* RuFe5Pt2 in Cmmm: DFT-PBEsol (remark: doubtful: it includes the strain energy of another functional's geometry) heat of formation 0.01 eV per atom
* Sr2ZrRuO6 in I4/m: DFT-PBEsol heat of formation -2.65 eV per atom
* NbTaC2 in P4/mmm: DFT-r2SCAN heat of formation -0.71 eV per atom
* Li2TaPO6 in R3: PW91 (remark: doubtful: it includes the strain energy of another functional's geometry) heat of formation -2.32 eV per atom
* AgCuSn2 in Pmm2: PET-MAD-S 1.6 (machine-learned potential) heat of formation 0.23 eV per atom
* RuCoAl2 in P4/mmm: MACE-MPA-0 (machine-learned potential) heat of formation -0.63 eV per atom
* Sb3InS3Se3 in R3m: PBE+D3(BJ) heat of formation -0.36 eV per atom
* Pb2TiSnO6 in Pmm2: PW91 (remark: doubtful: it includes the strain energy of another functional's geometry) heat of formation -1.86 eV per atom
* YScSi2O7 in C2/c, C2 atomic arrangement with 33% mixed pairs: DFT-PBE (remark: doubtful: it includes the strain energy of another functional's geometry) heat of formation -3.15 eV per atom
* BiSb3SeTe5 in R3m: DFT (LDA) (remark: doubtful: it includes the strain energy of another functional's geometry) heat of formation -0.15 eV per atom
* CoSb2O4 in P42/mbc: DFT (LDA) (remark: doubtful: it includes the strain energy of another functional's geometry) heat of formation -1.26 eV per atom
* Ga4Sn3Pb in I-42m: DFT (LDA) (remark: doubtful: it includes the strain energy of another functional's geometry) heat of formation 0.12 eV per atom
* GaAlN2 in P3m1: DFT-PBE heat of formation -0.93 eV per atom
* TlAlF4 in I4/mcm: DFT-PBEsol heat of formation -3.04 eV per atom
* WC-type TaC: PET-MAD-S 1.6 (machine-learned potential) heat of formation -0.29 eV per atom [observed: TaC (Fm-3m): formation enthalpy = -146.5 kJ/mol (298 K)]
* cubic double perovskite Ba2BiTaO6: DFT-PBEsol (remark: doubtful: it includes the strain energy of another functional's geometry) heat of formation -2.56 eV per atom